According to DFT (PBE), trigonal ordered In₀.₅Ga₀.₅As (P3m1) ((101̄0)-plane biaxial strain: -2%) (remark: without LO-TO splitting) has a maximum zone-center phonon frequency (no LO-TO splitting) of 244 1/cm.